First-principles data

We ran r2SCAN on Hf2B2O7 (space group Pnma) and found that its bulk modulus is 213 GPa. We ran r2SCAN on MgBa2B6O12 (space group R-3) and found that its bulk modulus is 68 GPa. We ran PBEsol on NiZr4Ge (space group I422) and found that its bulk modulus is 125 GPa. We ran r²SCAN+rVV10 on GeSi3 (space group Pmma) and found that its bulk modulus is 92 GPa. When orthorhombic MgB12C2 is calculated with r²SCAN+rVV10, the bulk modulus is 236 GPa. When Y4Sb3O (space group I-42d) is calculated with r2SCAN, the bulk modulus is 70 GPa. We ran r²SCAN+U+rVV10 on FeAsO4 (iron(III) arsenate) (space group P-1) and found that its bulk modulus is 39 GPa. When Al4CuPtNa2Si2 (space group I4/mmm) is calculated with r2SCAN, the bulk modulus is 62 GPa. We ran PBEsol on Pd3Zr (space group Pm-3m) and found that its bulk modulus is 197 GPa. When TaNaN2 (space group P-62m) is calculated with r2SCAN, the bulk modulus is 67 GPa. When TiCo3Al2 (space group P-3m1) is calculated with r2SCAN, the bulk modulus is 186 GPa. When HfSc2MgTe6 (space group P-31m) is calculated with r²SCAN+rVV10, the bulk modulus is 34 GPa.